First-principles data

## Ru<sub>2</sub>Rh<sub>3</sub>Pt<sub>4</sub>(100) surface in C2/m, #12, 10.9 Å thin film
r²SCAN+SOC results
mean density of states in a window of roughly ±0.2 eV centred on E<sub>F</sub>: 1.395 states/eV per atom

## Ta<sub>2</sub>Ni<sub>3</sub>(110) surface in P4/nmm, #129, 6.6 Å thin film
r²SCAN results
mean density of states in a window of roughly ±0.2 eV centred on E<sub>F</sub>: 0.613 states/eV per atom